First-principles data

KCuI<sub>2</sub> (I-42d) / PBEsol (remark: doubtful: it relaxed to a cell whose proportions differ from the given one's by over 8%) / volume: 33.7 Å³/atom
VPbO<sub>2</sub> (R-3m), uniaxially strained by +1% along [1-100] / PBEsol / volume: 14.2 Å³/atom
ordered SnS<sub>0.25</sub>Se<sub>0.25</sub>Te<sub>0.5</sub> (R3m) / HSE03 / volume: 29.2 Å³/atom
InAlAsBi (P222<sub>1</sub>), in the InAlAsSb lattice / LC-ωPBE+SOC / computed smallest direct gap: 3.971 eV